Computed values

[HSE06] ScZrF6 [Fm-3m]: maximum magnitude of the atomic-sphere moment μ(Zr) = 0.50 μ_B
[r2SCAN + spin-orbit coupling] ScMg₂Co [P4mm, No. 99]: magnetic anisotropy constant K = -0.13 MJ/m³, magnetic anisotropy ΔE = -0.061 meV per magnetic atom
[r2SCAN] Pd₃AuIn [Cmcm, No. 63], gold-197 Mössbauer spectra: QS(Au) = -1.48 mm/s, electric field gradient V_zz at Au = -13.7 ×10²¹ V/m², (V_xx − V_yy)/V_zz at the Au site = 0.29
[r2SCAN with HSE06 band edges] Ba₂MgGe₂O₇ [P4̄2₁m, No. 113], Ge-site Al (AlGe), under the most favorable growth conditions for the defect: energy of defect formation with the Fermi level at the gap centre = 0.87 eV
[r2SCAN+rVV10 with HSE06 band edges] TlDySe2 [R-3m], Mn on Dy's site, in the growth that favours it most (remark: further charges may be stable): formation energy at the VBM for charge state -1 = 0.35 eV
[HSE06 + spin-orbit coupling] ZnV₂O₆ [Pbcn, No. 60], p-type carriers: maximum PF/τ at 300 K = 19 ×10¹⁰ W/(m K² s), maximum PF/τ at 600 K = 31 ×10¹⁰ W/(m K² s), maximum PF/τ at 900 K = 34 ×10¹⁰ W/(m K² s)
[HSE06 + spin-orbit coupling] KAuSe₂ [P4/mbm, No. 127], p-type carriers: Seebeck coefficient at 300 K and a carrier concentration of 1e+18 cm⁻³ = 586 μV K⁻¹, Seebeck coefficient at 300 K and a carrier concentration of 1e+19 cm⁻³ = 388 μV K⁻¹, Seebeck coefficient at 300 K and a carrier concentration of 1e+20 cm⁻³ = 197 μV K⁻¹, Seebeck coefficient at 300 K and a carrier concentration of 1e+21 cm⁻³ = 74 μV K⁻¹
[HSE06] alpha-quartz SiO₂, F-N pair (FO–NO) (remark: F_O–N_O(+1) is lower with its parts further apart; F_O–N_O(0) is lower with its parts further apart): transition level ε(+/0) measured from the VBM = 2.25 eV, transition level ε(+/0) measured down from the CBM = 5.56 eV
[r2SCAN] Sr2YAg [P4mm]: plasma energy ħω_p = 2.02 eV, √⟨v_F²⟩ = 3.43 ×10⁵ m/s, product of electrical resistivity ρ and carrier mean free path λ = 46.7 ×10⁻¹⁶ Ω m², plasma frequency along the direction where it is lowest = 0.40 eV, largest intraband plasma frequency = 2.46 eV, figure of merit ρλ along the optimal transport axis = 31.8 ×10⁻¹⁶ Ω m²
[r2SCAN] RhPt [R3̄m, No. 166]: electric field gradient V_zz at Pt = 5.56 ×10²¹ V/m², (V_xx − V_yy)/V_zz at the Pt site = 0.00
[r2SCAN] KZn(CO₃)F [P6̄c2, No. 188], evaluated at temperature T = 300 K: phonon thermal conductivity in the c direction inside one 100 nm grain = 2.1 W/(m·K)
[r2SCAN with HSE06 band edges] Bi₇Ta₃O₁₈ [P1, No. 1], Ta-site W (WTa), 1a (0.83, 0.65, 0.79), allowed μ_i giving the lowest defect ΔH_f: energy of defect formation with the Fermi level at the gap centre = -0.02 eV